MgNi2P (space group Pnma) by r²SCAN -> density of states within about 0.4 eV of the Fermi level 0.363 states/eV per atom
Pd5CuSn6 (space group P-3m1), fixed Au5CuSn6 cell by LDA -> density of states within about 0.4 eV of the Fermi level 0.481 states/eV per atom
MoRu3 (space group P3m1), +2% axial strain in the [0001] direction by PBE -> density of states within about 0.4 eV of the Fermi level 0.956 states/eV per atom, energy relative to the unstrained cell 8.275 meV/atom, uniaxial stress, positive in tension 9.352 GPa
CoGe2 (space group Cmce), biaxial ε∥ = +1%, (001) plane by r²SCAN -> density of states within about 0.4 eV of the Fermi level 0.383 states/eV per atom, energy relative to the unstrained cell 2.430 meV/atom, mean in-plane stress, positive in tension 2.814 GPa
Ta2W3Ge5Si5 (space group Cm) by LDA -> density of states within about 0.4 eV of the Fermi level 0.250 states/eV per atom
lautite (CuAsS), biaxial ε∥ = -1%, (001) plane by LDA -> density of states within about 0.4 eV of the Fermi level 0.101 states/eV per atom, energy relative to the unstrained cell 1.232 meV/atom, mean in-plane stress, positive in tension -1.044 GPa
PbSi6C7 (space group R3m), biaxial ε∥ = -0.5%, (0001) plane by RPBE -> density of states within about 0.4 eV of the Fermi level 0.034 states/eV per atom
Co5Pd3Si2Ge2 (space group Pmm2) by LDA -> density of states within about 0.4 eV of the Fermi level 0.831 states/eV per atom, spin polarisation near the Fermi level -13.44 %, largest spin moment on one atom 0.444 μB
HfZr2Ni3 (space group Amm2), +1.2% axial strain in the [100] direction by PBEsol -> density of states within about 0.4 eV of the Fermi level 0.784 states/eV per atom
CrTiCN (space group Cm) by r2SCAN+rVV10 -> density of states within about 0.4 eV of the Fermi level 0.156 states/eV per atom, largest spin moment on one atom 2.292 μB
Ga4B2N3As3 (space group Cm), fixed Ga4B2N3Sb3 cell by MS2 -> density of states within about 0.4 eV of the Fermi level 0.235 states/eV per atom
rutile VO2, NM calculation by r²SCAN -> density of states within about 0.4 eV of the Fermi level 0.740 states/eV per atom
312 MAX phase Ti3C2Ge, biaxial ε∥ = +2.4%, (0001) plane by LDA -> density of states within about 0.4 eV of the Fermi level 0.304 states/eV per atom, energy relative to the unstrained cell 17.89 meV/atom, mean in-plane stress, positive in tension 9.864 GPa
Pb3C2Ge (space group P3m1), pressurized to 2 GPa by PBEsol+SOC -> density of states within about 0.4 eV of the Fermi level 0.249 states/eV per atom
Pt4S3Se5 (space group P3m1) by MS2 -> density of states within about 0.4 eV of the Fermi level 0.158 states/eV per atom
SnVSe4 (space group Pc) by PBE -> density of states within about 0.4 eV of the Fermi level 0.444 states/eV per atom, spin polarisation near the Fermi level 57.71 %, largest spin moment on one atom 1.231 μB
HfTaSe2Te2 (space group Cm) by r2SCAN+D3(BJ) (remark: doubtful: the average over energy may be far from the value at the Fermi level itself, and can even change the other way) -> density of states within about 0.4 eV of the Fermi level 0.431 states/eV per atom
Fe3PtNi8 (space group C2/m) by PBE -> density of states within about 0.4 eV of the Fermi level 0.874 states/eV per atom, spin polarisation near the Fermi level -57.08 %, largest spin moment on one atom 2.905 μB
In5Al2N5Sb2 (space group R3m) by PBEsol -> density of states within about 0.4 eV of the Fermi level 0.231 states/eV per atom
Zn3Al2Ge3N8 (space group Cmm2), biaxial ε∥ = +1.5%, (001) plane by PBE -> density of states within about 0.4 eV of the Fermi level 0.022 states/eV per atom
Sr2Hg2CTe (space group P-6) by r2SCAN+rVV10 -> density of states within about 0.4 eV of the Fermi level 0.242 states/eV per atom
WMoP2I2 (space group Pmc21), biaxial ε∥ = -3%, (010) plane by optB88-vdW -> density of states within about 0.4 eV of the Fermi level 0.604 states/eV per atom
Cr2OSe (space group P-4m2), FM ordering by LDA+U -> density of states within about 0.4 eV of the Fermi level 0.256 states/eV per atom, spin polarisation near the Fermi level 0.26 %, largest spin moment on one atom 3.473 μB
PbSi7C4Ge4 (space group P3m1), fixed SnSi7C4Ge4 cell by PBEsol -> density of states within about 0.4 eV of the Fermi level 0.275 states/eV per atom
Fe3GaB (space group Pm-3m), NM calculation by WC (remark: doubtful) -> density of states within about 0.4 eV of the Fermi level 1.512 states/eV per atom
ZrSnS3Te (space group P3m1) by rSCAN -> density of states within about 0.4 eV of the Fermi level 0.213 states/eV per atom
TiMn2NbO8 (space group Cmmm), on the lattice of TiV2NbO8 by r²SCAN -> density of states within about 0.4 eV of the Fermi level 0.200 states/eV per atom, spin polarisation near the Fermi level 95.78 %
RuCoNiGe6 (space group C2/m) by PBE -> density of states within about 0.4 eV of the Fermi level 0.484 states/eV per atom, energy relative to the Imm2 order 0.251 meV/atom
Ti2Si4C5 (space group R-3m) by rev-vdW-DF2 -> density of states within about 0.4 eV of the Fermi level 0.236 states/eV per atom
TiMo2Co2Si3 (space group Cmcm), pressurized to 4 GPa by r2SCAN+rVV10 -> density of states within about 0.4 eV of the Fermi level 0.408 states/eV per atom
CrFePtNi (space group Pmm2), +1.5% (100) biaxial strain, out-of-plane dimension fixed by PBEsol -> density of states within about 0.4 eV of the Fermi level 0.979 states/eV per atom, largest spin moment on one atom 2.555 μB, energy relative to the unstrained cell 8.657 meV/atom, mean in-plane stress, positive in tension 7.385 GPa
VNbO4 (space group Cmmm), spins ferromagnetic by PBEsol -> density of states within about 0.4 eV of the Fermi level 0.539 states/eV per atom, spin polarisation near the Fermi level 75.83 %